Computed values

1. full-Heusler ScAu2Al, compare: mixture: RPBE against the same mixture relaxed again RPBE energy relative to the mixture of competing phases 5 meV/atom
2. Hf7TiO16 (space group Fm-3m), compare: mixture: RPBE against the same mixture relaxed again RPBE energy relative to the mixture of competing phases 149 meV/atom
3. SrAu2Ga (space group Pnma), compare: mixture: RPBE against the same mixture relaxed again RPBE energy relative to the mixture of competing phases 30 meV/atom
4. Zr3N (space group R-3c, rhombohedral), compare: mixture: RPBE against the same mixture relaxed again RPBE energy relative to the mixture of competing phases 9 meV/atom
5. HfCuSi2 (space group P4/nmm, tetragonal), compare: mixture: RPBE against the same mixture relaxed again RPBE energy relative to the mixture of competing phases 0.0 meV/atom
6. HfTa3Si2 (space group Fmm2, orthorhombic), compare: mixture: RPBE against the same mixture relaxed again RPBE energy relative to the mixture of competing phases 33 meV/atom
7. Y4Ge3 (space group I-43d), compare: mixture: RPBE against the same mixture relaxed again RPBE energy relative to the mixture of competing phases -18 meV/atom
8. Pd5Sn2 (space group Ibam, orthorhombic), compare: mixture: RPBE against the same mixture relaxed again RPBE energy relative to the mixture of competing phases 18 meV/atom
9. Ca6ZrS8 (space group Fm-3m, cubic), compare: mixture: RPBE against the same mixture relaxed again RPBE energy relative to the mixture of competing phases -6 meV/atom
10. Ag2CuSbTe4 (space group I-42m, tetragonal), compare: mixture: RPBE against the same mixture relaxed again RPBE energy relative to the mixture of competing phases 23 meV/atom
11. hexagonal Ni2In (space group P63/mmc, hexagonal), compare: mixture: RPBE against the same mixture relaxed again RPBE energy relative to the mixture of competing phases 112 meV/atom
12. Hf4NbN5 (space group I4/m), compare: mixture: RPBE against the same mixture relaxed again RPBE energy relative to the mixture of competing phases 38 meV/atom
13. PbTe3 (space group P4/mmm, tetragonal), compare: mixture: RPBE against the same mixture relaxed again RPBE energy relative to the mixture of competing phases 78 meV/atom
14. Ti2Ge3Si (space group C2221, orthorhombic), compare: mixture: RPBE against the same mixture relaxed again RPBE energy relative to the mixture of competing phases 46 meV/atom
15. Mg3BN3 (space group P63/mmc), compare: mixture: RPBE against the same mixture relaxed again RPBE energy relative to the mixture of competing phases 16 meV/atom
16. Ni3Si4 (space group R-3m, rhombohedral), compare: mixture: RPBE against the same mixture relaxed again RPBE energy relative to the mixture of competing phases 48 meV/atom
17. YNi2Ge3 (space group I4/mmm, tetragonal), compare: mixture: RPBE against the same mixture relaxed again RPBE energy relative to the mixture of competing phases 8 meV/atom
18. eta-Hf3N2 (space group R-3m), compare: mixture: RPBE against the same mixture relaxed again RPBE energy relative to the mixture of competing phases -23 meV/atom
19. Mg13Pt2 (space group P-1, triclinic), compare: mixture: RPBE against the same mixture relaxed again RPBE energy relative to the mixture of competing phases 35 meV/atom
20. C54 TiGe2 (space group Fddd), compare: mixture: RPBE against the same mixture relaxed again RPBE energy relative to the mixture of competing phases 12 meV/atom
21. Hf5Si3 (space group P63/mcm, hexagonal), compare: mixture: RPBE against the same mixture relaxed again RPBE energy relative to the mixture of competing phases 35 meV/atom
22. CaTaN2 (space group R-3m, rhombohedral), compare: mixture: RPBE against the same mixture relaxed again RPBE energy relative to the mixture of competing phases 65 meV/atom
23. LuAP (space group Pnma, orthorhombic), compare: mixture: RPBE against the same mixture relaxed again RPBE energy relative to the mixture of competing phases 44 meV/atom
24. Ti2Rh5Al (space group Pbam, orthorhombic), compare: mixture: RPBE against the same mixture relaxed again RPBE energy relative to the mixture of competing phases -31 meV/atom